First-principles data

amorphous SiO2 with 4.1 OH per nm², (cyclopentadienyl)indium adsorbed on a full inhibitor layer of (dimethylamino)trimethylsilane (bound by SiMe3(NMe2) + H* → SiC3H9* + C2H7N; 2.8 per nm²), 1.45 nm² cell, gas at 10 Pa by transition-state theory on r2SCAN+rVV10 (remark: not checked against measurements; one patch of a glass that a learned potential made; the slab has a lower form; with estimated vibrations) → log10 of the equilibrium fractional coverage by the intact molecule at 250 °C, ignoring reactions -8.8
clean (0001) facet of Ru, (1,3-cyclohexadiene)(p-cymene)ruthenium adsorbed on a full inhibitor layer of acetic acid (bound by AcOH → C2H3O2* + ½ H2; 7.6 per nm²), lateral cell area 1.57 nm², under 10 Pa of gas by transition-state theory on optB88-vdW//r2SCAN+rVV10 (remark: not checked against measurements; with estimated vibrations) → log10 of the equilibrium fractional coverage by the intact molecule at 250 °C, ignoring reactions -8.7
hydroxylated monoclinic ZrO2(-111), with 4.5 bridging OH per nm², dicarbonyl(methylcyclopentadienyl)(nitrosyl)molybdenum adsorbed, 1.33 nm² cell, gas at 10 Pa by transition-state theory on ωB97M-V//r2SCAN+rVV10 (remark: not checked against measurements) → log10 of the equilibrium fractional coverage by the intact molecule at 250 °C, ignoring reactions -4.5
amorphous WO3 with 4.1 OH per nm² (a model of tungsten's native oxide), MoOCl4 adsorbed, 1.46 nm² cell, gas at 10 Pa by transition-state theory on rev-vdW-DF2//r2SCAN+rVV10 (remark: not checked against measurements; one patch of a glass that a learned potential made) → log10 of the equilibrium fractional coverage by the intact molecule at 250 °C, ignoring reactions -6.3